4H-SiC (P63mc), P on C's site next to Ti on Si's site | hybrid DFT (HSE06) (remark: shallow levels aren't counted) | highest stable charge 1 e | lowest stable charge 0 e
C-type Sc2O3, Mg_{Sc} defect | hybrid DFT (HSE06) (remark: the host may rearrange around Mg_Sc(+1); shallow levels aren't counted) | highest stable charge 1 e
bixbyite In2O3, Sn_{In}–W_{In} complex | hybrid DFT (HSE06) (remark: shallow levels aren't counted) | highest stable charge 4 e | lowest stable charge 3 e
CuAu-I ordered InGaAs2 (P-4m2), Te on As's site next to a vacancy of As, an ordered alloy | hybrid DFT (HSE06) (remark: shallow levels aren't counted) | highest stable charge 2 e | lowest stable charge 0 e